Li3Pd2Ag (P-3m1) by r²SCAN => net magnetic moment μ 0.0 μ_B/atom
ThTiGe3 (P63/mmc) by r²SCAN => net magnetic moment μ 0.0 μ_B/atom
CsBiF$_4$ (Cmc2$_1$, No. 36) by rev-vdW-DF2 => net magnetic moment μ 0.0 μ_B/atom
Pb$_3$InTe$_4$ (R$\bar{3}$m, No. 166) by r2SCAN+rVV10 => net magnetic moment μ 0.0 μ_B/atom
YNi$_2$Zn (Fm$\bar{3}$m, No. 225) by r²SCAN => net magnetic moment μ 0.0 μ_B/atom
AgScO2 (P63/mmc) by r²SCAN => net magnetic moment μ 0.0 μ_B/atom
Sn$_2$O$_3$ (tin sesquioxide) (Pmn2$_1$, No. 31) by LDA => net magnetic moment μ 0.0 μ_B/atom
BaAcPdAg (Amm2, No. 38) by r²SCAN => net magnetic moment μ 0.0 μ_B/atom
Cs$_2$VOCl$_5$ (I4mm, No. 107) by r²SCAN => net magnetic moment μ 0.0 μ_B/atom
Tl2P2S6 (Immm) by optB86b-vdW => net magnetic moment μ 0.0 μ_B/atom
Sr$_3$PbO$_4$ (Pm$\bar{3}$m, No. 221) by r2SCAN+rVV10 => net magnetic moment μ 0.0 μ_B/atom
Li$_2$ZnAl (F$\bar{4}$3m, No. 216) by r2SCAN+rVV10 => net magnetic moment μ 0.0 μ_B/atom